Simulation summary

product-side complex on the gas-phase ligand-exchange pathway from AlHCl2 + SiH4 to AlH2Cl + SiH3Cl, singlet; ωB97X-D3(BJ); entropy change from the isolated reactants at 298 K and 1 bar: -124.5 J/(mol K); Hirshfeld partial charge summed over the first reactant's atoms: -0.04 e